DFT results

When YScZn2Sn2 [P63/mmc] is calculated with r2SCAN, the volume-normalized absorption cross section of a small nanosphere in water (400–700 nm) is 13 μm²/μm³ and the volume-normalized absorption cross section of a small nanosphere in water (700–1350 nm) is 3.0 μm²/μm³.

We ran r2SCAN on Ru3Ir [Pmmn] and found that its volume-normalized absorption cross section of a small nanosphere in water (400–700 nm) is 5.5 μm²/μm³ and its volume-normalized absorption cross section of a small nanosphere in water (700–1350 nm) is 3.1 μm²/μm³.

When Ba4PAt3 [Cmmm] is calculated with r²SCAN+rVV10, the volume-normalized absorption cross section of a small nanosphere in water (400–700 nm) is 10 μm²/μm³ and the volume-normalized absorption cross section of a small nanosphere in water (700–1350 nm) is 25 μm²/μm³.

We ran r2SCAN on Y4SnCBi [Cmcm] and found that its volume-normalized absorption cross section of a small nanosphere in water (400–700 nm) is 14 μm²/μm³ and its volume-normalized absorption cross section of a small nanosphere in water (700–1350 nm) is 7.5 μm²/μm³.

When Sr2ScPd4Sn3 [P-4m2] is calculated with r2SCAN, the volume-normalized absorption cross section of a small nanosphere in water (400–700 nm) is 27 μm²/μm³ and the volume-normalized absorption cross section of a small nanosphere in water (700–1350 nm) is 7.6 μm²/μm³.

We ran r2SCAN on SrPtIn4 [Cmcm] and found that its volume-normalized absorption cross section of a small nanosphere in water (400–700 nm) is 18 μm²/μm³ and its volume-normalized absorption cross section of a small nanosphere in water (700–1350 nm) is 4.0 μm²/μm³.

When Ta3Nb2B6 [Cmmm] is calculated with r2SCAN, the volume-normalized absorption cross section of a small nanosphere in water (400–700 nm) is 15 μm²/μm³ and the volume-normalized absorption cross section of a small nanosphere in water (700–1350 nm) is 5.2 μm²/μm³.

When Ca3LaAu4 [Im-3m] is calculated with r2SCAN, the volume-normalized absorption cross section of a small nanosphere in water (400–700 nm) is 38 μm²/μm³ and the volume-normalized absorption cross section of a small nanosphere in water (700–1350 nm) is 7.1 μm²/μm³.